PBEsol predicts that adsorbed atomic P on the (0001) surface of Ru (P63/mmc) (unreconstructed, with the A step (close-packed, with a square microfacet), on the vicinal (01-19) surface with terraces 10.5 Å wide on average, between A and B steps in turn, one P per 8.1 Å of step, with P in the terrace's middle, in an hcp hollow, bonded to 3 Ru of the terrace) (remark: converged only to about 0.04 eV) has a WF shift vs. the pristine surface of 0.02 eV.

PBEsol predicts that P atom adsorption on the (111) surface of cubic copper (Cu) (Fm$\bar{3}$m, #225) (fcc-hollow adsorption of P midway between close-packed steps (type B, triangular microfacet), 3-fold coordinated by terrace Cu, P–P spacing 7.6 Å in the step direction, unreconstructed vicinal (332) with 11.7 Å terraces) (remark: converged only to about 0.04 eV) has a WF shift vs. the pristine surface of 0.18 eV.

PBEsol predicts that a foreign Cu atom on the (111) crystal face of cubic iridium (Ir) (Fm$\bar{3}$m, #225) (unreconstructed stepped (332) surface, 12.5 Å wide terraces, close-packed B steps with triangular microfacets, one first-layer Ir at the terrace center replaced by Cu every 8.1 Å parallel to the step) (remark: converged only to about 0.04 eV) has a WF shift vs. the pristine surface of -0.06 eV.

PBEsol predicts that a foreign Si atom on the (111) crystal face of cubic rhodium (Rh) (Fm$\bar{3}$m, #225) (Si dopant occupying a surface Rh lattice site at the step foot, one dopant per 8.0 Å step length, non-reconstructed (332) vicinal slab, 12.3 Å terraces, close-packed B-step with a triangular microfacet) (remark: converged only to about 0.04 eV) has a WF shift vs. the pristine surface of 0.05 eV.